First-principles data

Ag2Cr2SbS6 (C2/m) | DFT-r2SCAN | sizes of spin moments (with spin-orbit coupling, Cr) 2.63 μB
Ca3AuSi3 (C2/m) | DFT-r2SCAN | reflectance (450 nm) 44 % | reflectance (550 nm) 42 % | reflectance (633 nm) 41 % | reflectance (650 nm) 40 %
Y3Sb2As (I4/mmm) | r2SCAN+rVV10 | nearest neighbours (Y–As) 2.90 Å | nearest neighbours (Y–Sb) 3.04 Å
D019 Fe3Sn | DFT-r2SCAN | electrons per atom (filled shells, Fe 3d) 6.8 | band centre from the Fermi level (filled shells, Fe 3d) -2.73 eV | electrons per atom (filled shells, Sn 5s) 1.5 | band centre from the Fermi level (filled shells, Sn 5s) -8.46 eV | electrons per atom (filled shells, Sn 5p) 3.3 | band centre from the Fermi level (filled shells, Sn 5p) -3.96 eV